Simulation summary

Ca2Pd9Bi (space group P4/mmm) | r²SCAN | atomic volume: 17 Å³ per atom
Cu3(SeO3)2Br2 (space group C2/m) | r2SCAN+U+rVV10 | atomic volume: 16 Å³ per atom